Computed values

formula & space group & method & total magnetic moment per atom [μ_B/atom] \\
\hline
MoPtS₃Se & #6 & rVV10 & 0.01 \\
Cr₂OSeI₂ & #25 & rev-vdW-DF2 & 1.00 \\